With r2SCAN+rVV10, we obtain for monoclinic La6IrS5 (space group #12) an elastic constant (C46) of 9.9 GPa.

Calculations on Fe7(HPO4)4(PO4)2 (space group P-1) with r2SCAN+U yield an elastic constant (C44) of 41.9 GPa, an elastic constant (C55) of 38.4 GPa, an elastic constant (C66) of 31.5 GPa, an elastic constant (C14) of -8.7 GPa, an elastic constant (C15) of -6.4 GPa and an elastic constant (C16) of 4.0 GPa.

With DFT-r2SCAN, we obtain for Ag2TeS3 (space group Cc) an elastic constant (C46) of 5.2 GPa.

With DFT-r2SCAN, we obtain for orthorhombic Ba3Ag4Zn4 (space group #71) an elastic constant (C11) of 46.5 GPa, an elastic constant (C12) of 25.3 GPa, an elastic constant (C13) of 37.0 GPa, an elastic constant (C22) of 58.5 GPa, an elastic constant (C23) of 40.4 GPa and an elastic constant (C33) of 54.3 GPa.

Calculations on monoclinic Sn3O4 (space group #14) with r2SCAN+rVV10 yield an elastic constant (C11) of 42.2 GPa, an elastic constant (C12) of 11.4 GPa, an elastic constant (C13) of 16.0 GPa, an elastic constant (C22) of 101 GPa, an elastic constant (C23) of 61.6 GPa and an elastic constant (C33) of 137 GPa.

With r2SCAN+U, we obtain for monoclinic V6O11F (space group #5) an elastic constant (C11) of 456 GPa, an elastic constant (C12) of 102 GPa, an elastic constant (C13) of 184 GPa, an elastic constant (C22) of 382 GPa, an elastic constant (C23) of 88.7 GPa and an elastic constant (C33) of 443 GPa.

Calculations on monoclinic Sr2ScMoO6 (space group #14) with r2SCAN+U yield an elastic constant (C11) of 256 GPa, an elastic constant (C12) of 115 GPa, an elastic constant (C13) of 121 GPa, an elastic constant (C22) of 254 GPa, an elastic constant (C23) of 96.0 GPa and an elastic constant (C33) of 272 GPa.

Calculations on tetragonal Ca3MgIn12 (space group #123) with DFT-r2SCAN yield an elastic constant (C11) of 66.3 GPa, an elastic constant (C12) of 32.6 GPa, an elastic constant (C13) of 30.0 GPa, an elastic constant (C33) of 64.2 GPa, an elastic constant (C44) of 22.3 GPa and an elastic constant (C66) of 23.4 GPa.